DFT results

GaAs (F-43m) with F on 3.12% of the As sites (6.9×10²⁰ cm⁻³), ordered neutral dopants, lattice constants fixed at pristine r2SCAN values, dopant site symmetry mm2, SOC neglected; DFT-r2SCAN (remark: not checked against measurements); doping-induced shift of the lowest VBM-derived level -0.136 eV; VBM spectral weight (lowest split component) 56 %; energy shift upon doping of the second-lowest component of the split valence band maximum -0.012 eV; share of the valence-band-edge spectral weight in the second-lowest split level 30 %
magnesium-doped germanium (Fd-3m) with a substitutional dopant concentration of 6.8×10²⁰ cm⁻³ (1.56 at.%), regularly spaced neutral dopants, constrained to the pristine r2SCAN cell, no SO coupling, CBM assigned to the L point; TASK on r2SCAN geometries (remark: not checked against measurements); doping-induced shift of the lowest VBM-derived level -0.766 eV; VBM spectral weight (lowest split component) 13 %; energy shift upon doping of the second-lowest component of the split valence band maximum 0.222 eV; share of the valence-band-edge spectral weight in the second-lowest split level 85 %
GaAs (F-43m) with Ca on 6.25% of the Ga sites (1.4×10²¹ cm⁻³), periodic array of neutral dopants, at the undoped r2SCAN lattice, no spin-orbit coupling; LAK on r2SCAN geometries (remark: not checked against measurements); doping-induced shift of the lowest VBM-derived level -0.693 eV; VBM spectral weight (lowest split component) 8 %; energy shift upon doping of the second-lowest component of the split valence band maximum 0.094 eV; share of the valence-band-edge spectral weight in the second-lowest split level 88 %
MgZnO2 (Pmc21) with F on 1.56% of the O sites (6.6×10²⁰ cm⁻³), ordered alloy, periodic array of neutral dopants, site beside 2 Mg and 2 Zn, at the undoped r2SCAN lattice, site symmetry m, no spin-orbit coupling; TASK on r2SCAN geometries (remark: not checked against measurements; another form is close in energy, and other methods may prefer it); doping-induced shift of the lowest VBM-derived level -0.054 eV; VBM spectral weight (lowest split component) 30 %; energy shift upon doping of the second-lowest component of the split valence band maximum 0.024 eV; share of the valence-band-edge spectral weight in the second-lowest split level 61 %
Zn2SnO4 (P4122) doped to 1.5×10²¹ cm⁻³ with Si on the Sn sublattice (12.5% of sites), periodically doped with neutral impurities, r2SCAN cell parameters from before doping, excluding SOC; DFT-r2SCAN (remark: not checked against measurements); doping-induced shift of the lowest VBM-derived level 0.000 eV; VBM spectral weight (lowest split component) 74 %; energy shift upon doping of the second-lowest component of the split valence band maximum 0.131 eV; share of the valence-band-edge spectral weight in the second-lowest split level 21 %
heavily cadmium-doped BP (F-43m, 1.3×10²¹ dopant atoms/cm³ on 3.12% of the boron sites), periodically doped with neutral impurities, r2SCAN cell parameters from before doping, excluding SOC; LAK on r2SCAN geometries (remark: not checked against measurements; its carriers are neither clearly free nor bound; the valence band edge is ill-defined); doping-induced shift of the lowest VBM-derived level -0.699 eV; VBM spectral weight (lowest split component) 40 %; energy shift upon doping of the second-lowest component of the split valence band maximum 0.541 eV; share of the valence-band-edge spectral weight in the second-lowest split level 56 %
heavily lead-doped 3C-SiC (F-43m, doping concentration 1.5×10²¹ cm⁻³, 3.12% C-site substitution), periodically doped with neutral impurities, r2SCAN cell parameters from before doping, excluding SOC; DFT-r2SCAN (remark: not checked against measurements; the valence band edge is ill-defined); doping-induced shift of the lowest VBM-derived level -0.318 eV; VBM spectral weight (lowest split component) 74 %; energy shift upon doping of the second-lowest component of the split valence band maximum 1.208 eV; share of the valence-band-edge spectral weight in the second-lowest split level 21 %
thallium-doped 4H-SiC (P6_3mc) containing 1.3×10²¹ cm⁻³ of substitutional Tl_Si (2.78% of that sublattice), neutral dopant in a periodic supercell, hexagonal site with 4 C neighbors, undoped r2SCAN lattice parameters, 3m site symmetry, without SOC; LAK on r2SCAN geometries (remark: not checked against measurements; another form is close in energy, and other methods may prefer it; the valence band edge is ill-defined); doping-induced valence-band-edge shift ΔE_v for the lowest split component (majority spin) -0.250 eV; spectral weight of the lowest level of the split valence band edge (majority spin) 49 %; doping-induced shift of the second-lowest level of the split valence band edge (majority spin) 0.266 eV; majority-spin spectral weight of the second-lowest level of the split valence band edge 46 %
MgZnO2 (Pmc21) with In on 3.12% of the Zn sites (6.6×10²⁰ cm⁻³), ordered alloy, periodic array of neutral dopants, at the undoped r2SCAN lattice, no spin-orbit coupling; DFT-r2SCAN (remark: not checked against measurements); doping-induced shift of the lowest VBM-derived level -0.067 eV; VBM spectral weight (lowest split component) 32 %; energy shift upon doping of the second-lowest component of the split valence band maximum 0.014 eV; share of the valence-band-edge spectral weight in the second-lowest split level 62 %